First-principles data

DFT-PBEsol run on tetragonal PTO in P4mm, no. 99 (remark: the same calculation in r2SCAN+rVV10 missed its lab check; functionals give different forms of the perovskite cell; the cell is polar, so this may be a frozen ferroelectric's response) finished: static dielectric constant (at 0 K) = 61.8